Calculated properties

When an O atom (bonded to 1 In and 2 Ga; 3.90 Å from the defect) at an O vacancy (charge +2; the missing O was bonded to 3 In and 1 Ga; nearest metals In at 2.3 Å, Ga at 2.4 Å, In at 2.5 Å, In at 3.2 Å and Ga at 3.5 Å) in amorphous indium gallium oxide with an atomic In:Ga ratio of 2:1 is calculated with HSE06 on r²SCAN geometries (remark: such values missed their lab check; a learned potential made the glass), the ¹⁷O QCC (C_Q) is 6.35 MHz. When lone calcium atom on a free-standing one-layer 1H-MoSe2 membrane with a small pore of two neighbouring missing Se columns is calculated with rev-vdW-DF2 on r²SCAN+rVV10 geometries (remark: not checked against measurements; assumes that the spin changes freely; leaving the opening costs more), the permeation barrier across the sheet, referenced to the landing site is 1.41 eV. We ran r²SCAN ΔSCF on r²SCAN+rVV10 geometries on a C atom (in C5H5; bonded to H and 2 C, and to Ti of the surface; one of 5 alike) of reacted HfCp(NMe2)3 (split into C6H18HfN3 (on Si and Ti) and C5H5 (on Ti)) on bare, unpassivated (001) surface of the C54 polymorph of TiSi2 (coverage 0.64 per nm²) (remark: its lab check passed, but had no case like this; the thin slab distorts; the surface is metastable, as it has a lower form; other products may be lower) and found that its BE(C 1s) relative to the Fermi edge with single-line experimental calibration is 284.48 eV. When the reaction AlH3(N(CH3)3)* → AlH2(N(CH3)3)* + H* on Mo(110) precovered with 3.6 N(CH3)2 per nm² (1.12 nm² cell) is calculated with r²SCAN+rVV10//rev-vdW-DF2 (remark: the same calculation in rev-vdW-DF2 missed its lab check on clean surfaces' barriers; the layer rearranges into a higher form than its reference, and a lower one may exist), the ETS − E(gas-phase reactant) is -2.61 eV and the transition-state destabilization relative to the clean surface, both energies referenced to the gas (positive = less stable) is 1.27 eV. We ran optB88-vdW//rev-vdW-DF2 on the reaction Ni(Cp)* → Ni* + (Cp)* on Ni/Si-terminated NiSi(010) (axes b < a < c) (remark: the same calculation in rev-vdW-DF2 missed its lab check) and found that its barrier height from the adsorbed reactant to the transition state is 0.71 eV. When an O vacancy with added 2 F near the interface of amorphous HfO2 on amorphous SiO2 (1.5 Å into the amorphous SiO2 from interface 1) is calculated with r2SCAN (remark: one site in one model; not checked against measurements), the energy gained by binding 2 separate interstitial F atoms from 4.8 Å into a-SiO2 (positive if bound), EF at the top of the a-HfO2 valence band is 5.44 eV, the binding energy, positive = bound, referenced to 2 separate F interstitial atoms 4.8 Å into the amorphous SiO2, at EF = E_mid(a-HfO2) is 5.44 eV and the dissociation energy into 2 separate interstitial F atoms 4.8 Å into amorphous SiO2 (positive if bound), Fermi level at the conduction band minimum of amorphous HfO2 is 1.83 eV. When SiH2Cl2* → SiHCl2* + H* on the Si-terminated Mo3Si(110) surface with 3.0 CO/nm² preadsorbed (1.35 nm² cell) is calculated with harmonic transition-state theory on rev-vdW-DF2 (remark: this method missed its lab check on clean surfaces' barriers), the decadic logarithm of the reactive sticking coefficient at 300 °C in the absence of blocking by the layer is 0.0. When the band of the scissor of NH2 bonded to Hf (one mode per cell) at the reacting site after the step O-HfBr3* + NH3 → O-HfBr2(NH2)* + HBr (earlier: HfBr4 binds at O-H and loses Br as HBr) on OH-terminated α-cristobalite SiO2(101) with 4.9 single Si-OH groups per nm² (1.6 nm² cell) is calculated with PBEsol (remark: not checked against measurements; another conformer than in r2SCAN+rVV10; the product may have lower forms), the infrared band strength per cell for out-of-plane polarisation is 7.6 km/mol. When Zr on Y's site in cubic Y2O3 in Ia-3 (on the Y site with 6 O neighbours at a mean 2.28 Å, net spin 0 μB at charge +1 and 1 μB at charge 0, in a metastable form at charge +1) is calculated with HISS (remark: the host also self-traps holes; such values missed their lab check), the photoluminescence linewidth at 0 K for recombination of a valence-band hole with the defect in charge state 0 is 0.61 eV. When a pair made of yttrium incorporated on the zirconium sublattice and interstitial hydrogen in monoclinic zirconium(IV) oxide in P21/c (charge +1, spin 1/2, about C1 symmetry, nucleus: O with 2 Zr at 2.08 to 2.13 Å, 1 O at 2.31 Å and 1 Y at 2.47 Å, with the most spin) is calculated with r²SCAN on HSE06 geometries (remark: a lower, rearranged state exists), the ¹⁷O NQCC is -8.40 MHz and the ∫(ρ↑ − ρ↓) dV over the atom's Voronoi cell is 0.486 electrons. We ran RPBE//rev-vdW-DF2 on atomic I adsorbed on Ru/Si-terminated CsCl-type RuSi(110) precovered with 16.5 Ru per nm² (0.97 nm² cell) (remark: the same calculation in rev-vdW-DF2 missed its lab check on clean surfaces; the program warned about an electronic state) and found that its surface binding energy of the adsorbate, Eb (negative if bound) is -2.99 eV and its change in adsorption energy relative to the clean surface (positive = weaker binding) is -0.88 eV. We ran rev-vdW-DF2 on SiF3 adsorbate on RhSi(011) in the MnP structure type (axis setting b < a < c), Si-terminated and precovered with 15.2 Si atoms per nm² (1.58 nm² cell) and found that its net charge of the adsorbed species by Bader analysis is -0.28 e, its adsorption-induced work function change is 0.35 eV and its highest adsorbate normal-mode frequency (harmonic approximation) is 900 cm⁻¹. When a surface S atom (bonded to Zn, and to Si of the adsorbate; accepting 2 H bonds from S; 0.2 Å below the adsorbate-free surface's top heavy atom) beside the adsorbed product of the step S-H* + Si2Cl6 → S-Si(SiCl3)Cl2* + HCl (SiCl3 = trichlorosilyl) on zinc-blende ZnS(110) with one H2S per top-layer Zn, one third dissociated to SH + H (coverage 0.82 per nm²) is calculated with r²SCAN on r²SCAN+rVV10 geometries (remark: the surface is metastable, as it has a lower form; the product may have lower forms), the ground-state QTAIM charge of S is -1.20 e and the Bader atomic charge q(S) in the core-hole final state, hole charge counted is -0.72 e. When the ligand transfer O* + TiF4 → O-TiF3* + F*, which hands F to a top Mg atom (originally bonded to 5 O) on bare MgO(100) (1.41 nm² cell) is calculated with rev-vdW-DF2//r²SCAN+rVV10 (remark: not checked against measurements), the initial-state adsorption energy E_ads (negative values indicate binding) is -1.93 eV and the E(product) − E(separated reactants) is 0.12 eV. We ran r2SCAN on an O atom (bonded to 3 In and 1 Ga; 3.33 Å from the defect) at an O vacancy holding one H (charge -1; as H on metal; the missing O was bonded to 4 In; nearest metals In at 2.0 Å, In at 2.3 Å, In at 2.3 Å, In at 2.3 Å and In at 3.6 Å) in amorphous indium gallium oxide with an atomic In:Ga ratio of 3:1 (remark: such values missed their lab check; a learned potential made the glass; it may ionize in a larger cell; metals trap two of the electrons, and in HSE06 such forms are almost never as stable as charge +1) and found that its ¹⁷O QCC (C_Q) is -1.79 MHz and its electric field gradient asymmetry parameter is 0.83. When the reaction Rh(acac)(cod)* + O* → Rh(acac)* + cyclo[CH(O)CH2CH2CHCHCH2CH2CH]* on Rh(111) precovered with 5.1 O per nm² (1.57 nm² cell, acac: acetylacetonate, cod: 1,5-cyclooctadiene) is calculated with r²SCAN+rVV10//rev-vdW-DF2 (remark: the same calculation in rev-vdW-DF2 missed its lab check on clean surfaces' barriers; the barrier may be far too high, as the path may not begin at the reactant's lowest pose; the path may rise further; only an estimate, as no saddle converged; the slab's lower magnetic state isn't used), the ΔE‡ from the separately adsorbed reactants is 3.25 eV. When an O atom (bonded to 4 In; 3.49 Å from the defect) at interstitial H (charge +1; as a hydroxyl; nearest metals Zn at 2.5 Å, Zn at 2.5 Å, In at 2.7 Å, In at 2.7 Å and In at 2.8 Å) in amorphous indium zinc oxide with an atomic In:Zn ratio of 5:1 is calculated with r2SCAN (remark: such values missed their lab check; a learned potential made the glass), the ¹⁷O QCC (C_Q) is 2.17 MHz and the electric field gradient asymmetry parameter is 0.38. When a pair made of iron incorporated on the gallium sublattice and zirconium incorporated on the gallium sublattice in monoclinic gallium sesquioxide (charge +1, spin 5/2, on the Ga site with 6 O at a mean 2.00 Å and the Ga site with 6 O at a mean 2.00 Å, about C1 symmetry, nucleus: Zr with 6 O at 2.01 to 2.17 Å, part of the defect, 3.13 Å from the atom with the most spin) is calculated with HSE06 (remark: not checked against measurements), the quadrupolar coupling constant of ⁹¹Zr is -31.2 MHz and the asymmetry parameter η is 0.49. When a pair made of magnesium incorporated on the silicon sublattice and a native carbon interstitial in 4H-carborundum (4H polytype, charge +1, Cs symmetry, local vibrational mode: the 2nd highest of 8) is calculated with r2SCAN (remark: may lie within the host's longitudinal optical band), the fraction of the mode's kinetic energy on a C atom 1.89 Å from the defect's Mg atom is 0.54, the proportion of the vibrational mode's kinetic energy localised on one carbon atom 1.52 Å from the defect's carbon is 0.09, the kinetic energy distribution (KED) fraction for the C atom in the defect is 0.08, the kinetic energy distribution (KED) fraction for the Mg atom in the defect is 0.08 and the fraction of the mode's kinetic energy on a Si atom 2.32 Å from the defect's Mg atom is 0.02. When the etch step (*Si)3Si(OH) + HF(g) + HF(g) → (*Si)3SiF + HF(g) + H2O(g) (HF replacing OH, with a second HF as the proton's relay) on Si(111), with one OH on each top Si atom (1.15 nm² cell) is calculated with r²SCAN+rVV10, the Si-F distance at the transition state (a bond that the reaction forms) is 2.22 Å, the F-H distance at the transition state (a bond that the reaction forms) is 1.04 Å, the O-H distance at the transition state (a bond that the reaction forms) is 1.00 Å, the F-H bond length at the saddle point, shorter of two broken bonds is 1.26 angstrom, the F-H distance at the TS (longer of the two bonds cleaved) is 1.60 angstrom and the scissile Si–O bond length in the transition structure is 1.84 angstrom. We ran HSE06 on In on Ga's site next to a vacancy of N in wurtzite GaN in P63mc (charge +2, spin 1/2, about Cs symmetry, nucleus: N with 3 Ga at 1.92 to 1.95 Å and 1 In at 2.11 Å, 2.11 Å from the atom with the most spin) and found that its smallest-magnitude principal value of the ¹⁴N hyperfine tensor is 2.35 MHz, its nitrogen-14 hyperfine interaction tensor eigenvalue with the middle absolute value is 2.37 MHz, its largest-magnitude principal value of the ¹⁴N hyperfine tensor is 10.4 MHz and its part of the ¹⁴N hyperfine constant a_iso due to core-electron spin polarization is -2.58 MHz. When Mg-doped Σ3 (111)[1-10] symmetric tilt grain boundary of fcc Ir (one solute atom per 0.77 nm²) is calculated with r2SCAN (remark: only its sign was checked against measurements), the Rice-Wang ΔW_sep per solute, most favorable free-surface site on either side of the fracture (< 0 embrittling) is -0.52 eV and the change in the Griffith work of interfacial separation due to the solute (most stable site on either fracture surface) is -0.11 J/m^2. We ran r²SCAN molecular dynamics on one impact of a neutral 15 eV He atom on bare (100) face of W (incident along the normal, on a line that passes 1.86 Å from W at the top and 1.91 Å from W at the top, slab at 0 K, depths below the host's highest atom, negative above it) (remark: one trajectory, not a mean) and found that its nearest-neighbor distance of the projectile at t = 0.5 fs is 3.51 angstrom, its nearest-neighbor distance of the projectile at t = 2.9 fs is 2.98 angstrom, its nearest-neighbor distance of the projectile at t = 5.4 fs is 2.51 angstrom, its nearest-neighbor distance of the projectile at t = 7.8 fs is 2.13 angstrom, its nearest-neighbor distance of the projectile at t = 10.4 fs is 1.90 angstrom and its nearest-neighbor distance of the projectile at t = 13.2 fs is 1.57 angstrom. When gaseous PhNO2 (name: nitrobenzene) is calculated with G0W0@ωB97X-D3(BJ)//ωB97X-D3(BJ), the binding energy of occupied level 7, counted from the highest, with levels of like energy grouped is 15.4 eV, the binding energy of occupied level 8, counted from the highest, with levels of like energy grouped is 15.9 eV, the binding energy of occupied level 9, counted from the highest, with levels of like energy grouped is 16.0 eV, the binding energy of occupied level 10, counted from the highest, with levels of like energy grouped is 17.3 eV, the binding energy of occupied level 11, counted from the highest, with levels of like energy grouped is 17.5 eV and the binding energy of occupied level 12, counted from the highest, with levels of like energy grouped is 17.8 eV. We ran r2SCAN on an O atom (bonded to 2 In and 2 Zn; 2.65 Å from the defect) at an O vacancy with one H 2.2 Å away (charge -1; as H on metal; the missing O was bonded to 2 In and 1 Zn; the metals nearest to the vacant site are In at 1.6 Å, In at 1.8 Å, Zn at 2.3 Å, In at 3.2 Å and In at 3.3 Å) in amorphous In-Zn oxide (In:Zn = 1:1) (remark: such values missed their lab check; a learned potential made the glass; the structure isn't a minimum in HSE06; it may ionize in a larger cell; metals trap two of the electrons, and in HSE06 such forms are almost never as stable as charge +1) and found that its ¹⁷O QCC (C_Q) is -1.08 MHz and its electric field gradient asymmetry parameter is 0.54. When iridium diffusion by exchange with a vacancy in tantalum(III) nitride in P-6m2 (on Ta's site, paired with a vacancy of Ta) is calculated with r2SCAN (remark: not checked against measurements; may not be converged with the cell's size), the vacancy–solute binding energy, positive for attraction is 1.86 eV. When Cl at the hcp Ru Σ7(0001) twist boundary (substituting for Ru, 0.75 solute atoms per nm²) is calculated with LAK + Landauer transport (remark: the same calculation in r2SCAN missed its lab check on pure metals' clean boundaries; may not be converged), the ΔRA relative to the clean boundary is -0.025 fΩ m², the areal resistance is 0.609 fΩ m², the average probability of electron reflection is 50.8 % and the conductance per area from the Landauer formula is 0.8338 ×10¹⁵ S/m². When ZnO (P63mc) with B on 1.39% of the Zn sites (5.9×10²⁰ cm⁻³) (periodic array of neutral dopants, at the undoped r2SCAN lattice, no spin-orbit coupling) is calculated with TASK on r²SCAN geometries (remark: not checked against measurements), the EF − E_CBM is 0.783 eV. When a Ga atom (bonded to 4 O at 1.82 to 1.89 Å) in amorphous Ga-Zn oxide (Ga:Zn = 2:1) (defect-free, quenched sample 8) is calculated with LAK on r²SCAN geometries (remark: such values missed their lab check; a learned potential made the glass), the gallium-71 quadrupolar coupling C_Q is 17.7 MHz. When a pair made of oxygen incorporated on the nitrogen sublattice and a silicon-on-nitrogen antisite defect in beta-trisilicon tetranitride (charge -1, spin 1/2, on the N site with 3 Si at a mean 1.74 Å and the N site with 3 Si at a mean 1.74 Å, about C1 symmetry, nucleus: N with 3 Si at 1.65 to 1.75 Å, 1.75 Å from the atom with the most spin) is calculated with HSE06, the smallest-magnitude principal value of the ¹⁴N hyperfine tensor is 7.00 MHz, the nitrogen-14 hyperfine interaction tensor eigenvalue with the middle absolute value is 7.30 MHz, the largest-magnitude principal value of the ¹⁴N hyperfine tensor is 12.8 MHz and the part of the ¹⁴N hyperfine constant a_iso due to core-electron spin polarization is -1.42 MHz. When a pair made of silicon incorporated on the hafnium sublattice and strontium incorporated on the hafnium sublattice in monoclinic hafnium(IV) oxide in P21/c (charge -1, spin 1/2, about C1 symmetry, nucleus: O with 3 Hf at 2.05 to 2.12 Å, 2.68 Å from the atom with the most spin) is calculated with r²SCAN on HSE06 geometries (remark: this charge is never the stable one), the ¹⁷O NQCC is -0.58 MHz and the ∫(ρ↑ − ρ↓) dV over the atom's Voronoi cell is 0.021 electrons. We ran r2SCAN on an O atom (neighbours Ga at 1.79 Å (which has 3 O), Ga at 1.92 Å (5 O), Ga at 2.02 Å (5 O); 3.16 Å from the defect) at an O vacancy with one H 2.2 Å away (charge 0; as H on metal; the missing O was bonded to 2 Ga and 1 Zn; the metals nearest to the vacant site are Ga at 1.8 Å, Ga at 2.0 Å, Zn at 2.4 Å, Ga at 3.1 Å and Ga at 3.1 Å) in amorphous gallium zinc oxide with an atomic Ga:Zn ratio of 5:1 (remark: a learned potential made the glass; this form is never the stable one in HSE06) and found that its s-projected atomic spin population (PAW sphere) is 0.004 electrons and its p-projected spin density integrated over the atomic PAW sphere is 0.084 electrons.